formula & space group & system & functional & remark & result \\
\hline
the reaction Si3H8* → SiH3SiH2SiH2* + H* on Si-terminated Mo3Si(110) precovered with 17.0 O per nm² & - & 1.35 nm² cell & r2SCAN+rVV10//rev-vdW-DF2 & the same calculation in rev-vdW-DF2 missed its lab check on clean surfaces' barriers; the surface itself rearranges; the layer rearranges into a lower form than its reference; an adsorbed state may be short-lived; it may split as it lands; the layer has a lower arrangement that the search missed; counts from the reactant's rearranged layer; the top may be too high, as its layer is in a higher form than the reactant's; the search may have missed a lower arrangement of the layer; may include a further rebuilding of the surface; a lower path, on which other bonds change too, may exist & activation energy from the adsorbed reactant 1.20 eV \\
diamond cubic silicon & Fd$\bar{3}$m & (As$_\text{Si}$ + Sb$_\text{Si}$) complex, M$_{tot}$ = 0 μ_B at q = +2, M$_{tot}$ = 1 μ_B at q = +1 & DFT-HSE06 & the pair isn't bound at some charges; such values missed their lab check & relaxation energy in charge state +2, from the equilibrium geometry of charge state +1 0.09 eV; Huang–Rhys factor on the q = +2 potential energy surface, starting from the q = +1 structure 3.7; ħω_eff, charge state q = +2, along the +2/+1 configuration coordinate 24 meV; relaxation energy in charge state +1, from the equilibrium geometry of charge state +2 0.05 eV; Huang–Rhys factor on the q = +1 potential energy surface, starting from the q = +2 structure 2.7; ħω_eff, charge state q = +1, along the +2/+1 configuration coordinate 18 meV \\